Simulation summary

## orthorhombic BaPt intermetallic in Cmcm, no. 63
r²SCAN results
absorptive part of the interband relative permittivity at 3 eV: 13
absorptive part of the interband relative permittivity at 5 eV: 5.6